According to r2SCAN meta-GGA, CaLa6In5 (space group Immm) has an imaginary dielectric function ε2 (interband only) at 3 eV of 11 and an imaginary dielectric function ε2 (interband only) at 5 eV of 6.9.
According to r2SCAN meta-GGA, YScAgAu (space group P4mm, no. 99) has an imaginary dielectric function ε2 (interband only) at 3 eV of 6.7 and an imaginary dielectric function ε2 (interband only) at 5 eV of 5.6.
According to r2SCAN meta-GGA, Zr2Rh2Ga3 (space group C2/m, no. 12) has an imaginary dielectric function ε2 (interband only) at 0.5 eV of 37, an imaginary dielectric function ε2 (interband only) at 0.75 eV of 28, an imaginary dielectric function ε2 (interband only) at 1 eV of 27, an imaginary dielectric function ε2 (interband only) at 1.25 eV of 27, an imaginary dielectric function ε2 (interband only) at 1.5 eV of 28 and an imaginary dielectric function ε2 (interband only) at 2 eV of 17.
At the r2SCAN meta-GGA level, Pd3TlH (space group Pm-3m, no. 221) shows an imaginary dielectric function ε2 (interband only) at 0.5 eV of 0.04, an imaginary dielectric function ε2 (interband only) at 0.75 eV of 1.6, an imaginary dielectric function ε2 (interband only) at 1 eV of 7.3, an imaginary dielectric function ε2 (interband only) at 1.25 eV of 24, an imaginary dielectric function ε2 (interband only) at 1.5 eV of 61 and an imaginary dielectric function ε2 (interband only) at 2 eV of 35.
At the r2SCAN+rVV10 level, Sn3SbTe4 (space group I4/mmm, no. 139) shows an imaginary dielectric function ε2 (interband only) at 3 eV of 11 and an imaginary dielectric function ε2 (interband only) at 5 eV of 1.8.
At the r2SCAN meta-GGA level, HoPdSn (space group P-62m, no. 189) shows an imaginary dielectric function ε2 (interband only) at 0.5 eV of 17, an imaginary dielectric function ε2 (interband only) at 0.75 eV of 8.4, an imaginary dielectric function ε2 (interband only) at 1 eV of 19, an imaginary dielectric function ε2 (interband only) at 1.25 eV of 33, an imaginary dielectric function ε2 (interband only) at 1.5 eV of 36 and an imaginary dielectric function ε2 (interband only) at 2 eV of 16.
According to r2SCAN meta-GGA, silver(I) fluoride (space group Pmmn, no. 59) has an imaginary dielectric function ε2 (interband only) at 0.5 eV of 0.04, an imaginary dielectric function ε2 (interband only) at 0.75 eV of 0.02, an imaginary dielectric function ε2 (interband only) at 1 eV of 0.01, an imaginary dielectric function ε2 (interband only) at 1.25 eV of 0.07, an imaginary dielectric function ε2 (interband only) at 1.5 eV of 0.67 and an imaginary dielectric function ε2 (interband only) at 2 eV of 1.6.
At the r2SCAN meta-GGA level, LaPdAuSn2 (space group P21/m) shows an imaginary dielectric function ε2 (interband only) at 3 eV of 11 and an imaginary dielectric function ε2 (interband only) at 5 eV of 7.3.
According to r2SCAN meta-GGA, Cu3Zn2Ga8 (space group P2/m) has an imaginary dielectric function ε2 (interband only) at 0.5 eV of 157, an imaginary dielectric function ε2 (interband only) at 0.75 eV of 94, an imaginary dielectric function ε2 (interband only) at 1 eV of 65, an imaginary dielectric function ε2 (interband only) at 1.25 eV of 51, an imaginary dielectric function ε2 (interband only) at 1.5 eV of 40 and an imaginary dielectric function ε2 (interband only) at 2 eV of 30.
At the r2SCAN meta-GGA level, LaNiRhGaP (space group P4/nmm) shows an imaginary dielectric function ε2 (interband only) at 0.5 eV of 64, an imaginary dielectric function ε2 (interband only) at 0.75 eV of 31, an imaginary dielectric function ε2 (interband only) at 1 eV of 25, an imaginary dielectric function ε2 (interband only) at 1.25 eV of 26, an imaginary dielectric function ε2 (interband only) at 1.5 eV of 21 and an imaginary dielectric function ε2 (interband only) at 2 eV of 15.
At the r2SCAN meta-GGA level, Sc8Ni2Ru (space group C2/m) shows an imaginary dielectric function ε2 (interband only) at 3 eV of 16 and an imaginary dielectric function ε2 (interband only) at 5 eV of 6.1.
According to r2SCAN meta-GGA, Ni2ZnP2 (space group C2/m, no. 12) has an imaginary dielectric function ε2 (interband only) at 3 eV of 14 and an imaginary dielectric function ε2 (interband only) at 5 eV of 11.
At the r2SCAN meta-GGA level, Ba2YB18 (space group P4/mmm, no. 123) shows an imaginary dielectric function ε2 (interband only) at 3 eV of 5.4 and an imaginary dielectric function ε2 (interband only) at 5 eV of 8.3.
According to r2SCAN meta-GGA, Sc2IrZn (space group P4/mmm, no. 123) has an imaginary dielectric function ε2 (interband only) at 0.5 eV of 61, an imaginary dielectric function ε2 (interband only) at 0.75 eV of 38, an imaginary dielectric function ε2 (interband only) at 1 eV of 21, an imaginary dielectric function ε2 (interband only) at 1.25 eV of 21, an imaginary dielectric function ε2 (interband only) at 1.5 eV of 21 and an imaginary dielectric function ε2 (interband only) at 2 eV of 14.
According to r2SCAN+rVV10, KI4 (space group P1, no. 1) has an imaginary dielectric function ε2 (interband only) at 3 eV of 1.2 and an imaginary dielectric function ε2 (interband only) at 5 eV of 0.05.
At the r2SCAN meta-GGA level, Zr3Al (space group Pm-3m) shows an imaginary dielectric function ε2 (interband only) at 0.5 eV of 73, an imaginary dielectric function ε2 (interband only) at 0.75 eV of 63, an imaginary dielectric function ε2 (interband only) at 1 eV of 50, an imaginary dielectric function ε2 (interband only) at 1.25 eV of 38, an imaginary dielectric function ε2 (interband only) at 1.5 eV of 33 and an imaginary dielectric function ε2 (interband only) at 2 eV of 21.
According to r2SCAN meta-GGA, Mg6ZnGa2 (space group Immm, no. 71) has an imaginary dielectric function ε2 (interband only) at 0.5 eV of 81, an imaginary dielectric function ε2 (interband only) at 0.75 eV of 43, an imaginary dielectric function ε2 (interband only) at 1 eV of 24, an imaginary dielectric function ε2 (interband only) at 1.25 eV of 12, an imaginary dielectric function ε2 (interband only) at 1.5 eV of 6.4 and an imaginary dielectric function ε2 (interband only) at 2 eV of 4.7.
At the r2SCAN meta-GGA level, Ca2NiCu (space group Amm2, no. 38) shows an imaginary dielectric function ε2 (interband only) at 3 eV of 8.6 and an imaginary dielectric function ε2 (interband only) at 5 eV of 3.0.
At the r2SCAN meta-GGA level, TaNb5W6 (space group Immm, no. 71) shows an imaginary dielectric function ε2 (interband only) at 0.5 eV of 35, an imaginary dielectric function ε2 (interband only) at 0.75 eV of 26, an imaginary dielectric function ε2 (interband only) at 1 eV of 24, an imaginary dielectric function ε2 (interband only) at 1.25 eV of 22, an imaginary dielectric function ε2 (interband only) at 1.5 eV of 24 and an imaginary dielectric function ε2 (interband only) at 2 eV of 17.
At the r2SCAN meta-GGA level, FeCoIrAl (space group F-43m, no. 216) shows an imaginary dielectric function ε2 (interband only) at 3 eV of 17 and an imaginary dielectric function ε2 (interband only) at 5 eV of 8.1.
According to r2SCAN meta-GGA, Ta3W2Mo3 (space group Pmmm, no. 47) has an imaginary dielectric function ε2 (interband only) at 0.5 eV of 57, an imaginary dielectric function ε2 (interband only) at 0.75 eV of 33, an imaginary dielectric function ε2 (interband only) at 1 eV of 27, an imaginary dielectric function ε2 (interband only) at 1.25 eV of 30, an imaginary dielectric function ε2 (interband only) at 1.5 eV of 32 and an imaginary dielectric function ε2 (interband only) at 2 eV of 20.
According to r2SCAN meta-GGA, Ba2Pt6AlGe (space group C2/m) has an imaginary dielectric function ε2 (interband only) at 3 eV of 13 and an imaginary dielectric function ε2 (interband only) at 5 eV of 5.1.
According to r2SCAN meta-GGA, Pt2GaSn (space group Pnma, no. 62) has an imaginary dielectric function ε2 (interband only) at 3 eV of 9.3 and an imaginary dielectric function ε2 (interband only) at 5 eV of 9.7.
At the r2SCAN meta-GGA level, Sc3RhCu2 (space group P-3m1, no. 164) shows an imaginary dielectric function ε2 (interband only) at 0.5 eV of 79, an imaginary dielectric function ε2 (interband only) at 0.75 eV of 28, an imaginary dielectric function ε2 (interband only) at 1 eV of 16, an imaginary dielectric function ε2 (interband only) at 1.25 eV of 13, an imaginary dielectric function ε2 (interband only) at 1.5 eV of 9.2 and an imaginary dielectric function ε2 (interband only) at 2 eV of 7.6.